Calculated properties

Cs2Te (cesium telluride) [P6_3/mmc]
functional: HSE06 hybrid DFT
theoretical minimum direct energy gap: 2.45 eV
theoretical band gap with SOC: 2.31 eV
observed: Cs2Te (Pnma): band gap 3.3 eV

KCuZn2S3 [P42/mmc]
functional: HSE06 hybrid DFT
theoretical minimum direct energy gap: 1.71 eV

LiScO2 (lithium scandate) [I4_1/amd]
functional: HSE06 hybrid DFT
theoretical minimum direct energy gap: 5.86 eV
calculated density: 3.43 g/cm³
energy relative to competing phases: -62 meV per atom

Mg3SbAs [I2_12_12_1]
functional: r2SCAN+rVV10
theoretical minimum direct energy gap: 1.30 eV

Ba3Zr3O6N2 [C2/m]
functional: HSE06 hybrid DFT
theoretical minimum direct energy gap: 3.33 eV

NiB2O4 (nickel metaborate) [C2/c]
functional: HSE06 hybrid DFT
theoretical minimum direct energy gap: 5.45 eV

Rb3Mo2Cl9 [P63/mmc]
functional: r2SCAN+rVV10
theoretical minimum direct energy gap: 2.26 eV

Rb4LiAgO4 [C2/m]
functional: HSE06 hybrid DFT
theoretical minimum direct energy gap: 3.17 eV
calculated density: 4.81 g/cm³